Computed values

Q: What does GGA-PBEsol give for LaOF (P4/nmm) (remark: without LO-TO splitting)?
A: The highest Γ-point phonon frequency is 492 cm⁻¹.

Task: estimate the GGA-PBEsol result for InGa6P7 (Imm2) (biaxial ε∥ = +2.4%, (001) plane) (remark: doubtful).
Answer: ⟨ε∞⟩ 11.12 and n_avg (long-wavelength limit, mean over directions) 3.335